According to r²SCAN-D4//ωB97X-D3(BJ), the gas-phase dissociative ionization e⁻ + NbCl5(PMe3) → NbCl4(PMe3) + Cl⁺ + 2 e⁻ (remark: not checked against measurements) has a 0 K thermochemical threshold energy of 16.20 eV.

According to B2GP-PLYP-D3(BJ)//ωB97X-D3(BJ), the gas-phase DEA channel V(NCO)4 + e⁻ → V(NCO)3 + NCO⁻ (remark: not checked against measurements; a structure keeps a stray imaginary mode) has a 0 K thermochemical threshold energy of -0.02 eV.

According to PBE0-D3(BJ)//ωB97X-D3(BJ), the gas-phase dissociative electron attachment e⁻ + SeH(NEt2) → Se(NEt2)⁻ + H (remark: not checked against measurements) has a 0 K thermochemical threshold energy of 1.21 eV.

According to r²SCAN-D4//ωB97X-D3(BJ), the gas-phase dissociative ionization e⁻ + Ti(CH2tBu)Cl3 → TiCl3 + CH2tBu⁺ (rearranged) + 2 e⁻ (remark: not checked against measurements) has a 0 K thermochemical threshold energy of 8.67 eV.

At the PBE0-D3(BJ)//ωB97X-D3(BJ) level, the gas-phase dissociative ionization e⁻ + MnCp(CO)2(NH3) → Mn(CO)2(NH3) + Cp⁺ + 2 e⁻ (remark: not checked against measurements; the double hybrid and the other functionals disagree) shows a 0 K thermochemical threshold energy of 11.87 eV.

According to CCSD(T)//ωB97X-D3(BJ), the gas-phase ion-pair formation e⁻ + HNsBu2 → NsBu2⁺ (rearranged) + H⁻ + e⁻ (parent molecule: di-sec-butylamine) (remark: not checked against measurements) has a 0 K thermochemical threshold energy of 7.79 eV.

At the CCSD(T)//ωB97X-D3(BJ) level, the gas-phase dissociative electron attachment e⁻ + BMe2(NC4H8) → BMe(NC4H8) + CH3⁻ (ligand: pyrrolidino) (remark: not checked against measurements) shows a 0 K thermochemical threshold energy of 4.34 eV.

At the r²SCAN-D4//ωB97X-D3(BJ) level, the gas-phase dissociative electron attachment e⁻ + YCp2Br → YCp2⁻ + Br (remark: not checked against measurements) shows a 0 K thermochemical threshold energy of 4.44 eV.

At the ωB97M-V//ωB97X-D3(BJ) level, the gas-phase dissociative electron attachment e⁻ + Ti(NCO)(NMe2)3 → Ti(NMe2)3⁻ + NCO (remark: not checked against measurements; a ground state's spin is unsure) shows a 0 K thermochemical threshold energy of 4.77 eV.

According to ωB97M-V//ωB97X-D3(BJ), the gas-phase ion-pair formation e⁻ + LaCl2(NEt2) → LaCl2⁻ + NEt2⁺ (rearranged) + e⁻ (remark: not checked against measurements) has a 0 K thermochemical threshold energy of 7.60 eV.

At the PBE0-D3(BJ)//ωB97X-D3(BJ) level, the gas-phase ion-pair formation e⁻ + La(NMe2)3 → La(NMe2)2⁺ + NMe2⁻ + e⁻ (remark: not checked against measurements) shows a 0 K thermochemical threshold energy of 7.47 eV.

According to CCSD(T)//ωB97X-D3(BJ), the reaction Fe(C4H6)(CO)(g) + e⁻ → Fe(C4H6)⁻(g) + CO⁺(g) + e⁻ (ligand: butadiene) (remark: not checked against measurements; some of this molecule's thresholds have a large triples correction; a ground state's spin is unsure) has a 0 K thermochemical threshold energy of 15.26 eV.

According to CCSD(T)//ωB97X-D3(BJ), the gas-phase dissociative ionization e⁻ + Al(EtCp)Me → Al(EtCp) + CH3⁺ + 2 e⁻ (remark: not checked against measurements) has a 0 K thermochemical threshold energy of 10.82 eV.

According to PBE0-D3(BJ)//ωB97X-D3(BJ), the gas-phase dissociative electron attachment e⁻ + GeH3(hmds) → GeH3 + hmds⁻ (hmds: bis(trimethylsilyl)amido) (remark: not checked against measurements) has a 0 K thermochemical threshold energy of 1.22 eV.

According to r²SCAN-D4//ωB97X-D3(BJ), the gas-phase dissociative ionization e⁻ + Mo(NtBu)2(NMe2)2 → Mo(NtBu)2(NMe2) + NMe2⁺ (rearranged) + 2 e⁻ (remark: not checked against measurements) has a 0 K thermochemical threshold energy of 9.05 eV.

According to ωB97M-V//ωB97X-D3(BJ), the gas-phase dissociative electron attachment e⁻ + SbCl3(NHMe2) → SbCl2(NHMe2) + Cl⁻ (remark: not checked against measurements) has a 0 K thermochemical threshold energy of -0.07 eV.